We ran HISS on the point defect Li_Zn in Zn4PdHf (P6/mmm, no. 191) (1 of 24 replaced) and found that its mean density of states in a window of roughly ±0.4 eV centred on EF is 0.228 states/eV per atom.

We ran r²SCAN on Ni6PtPdMn4 (C2/m, no. 12) and found that its mean density of states in a window of roughly ±0.4 eV centred on EF is 0.683 states/eV per atom, its spin polarisation of the electronic states near the Fermi level is -20.57 %, its highest spin magnetic moment among all atomic sites is 3.782 μ_B and its mixing energy relative to Mn2PtNi3 and Mn2PdNi3 in the Cmmm structure is -2.364 meV atom⁻¹.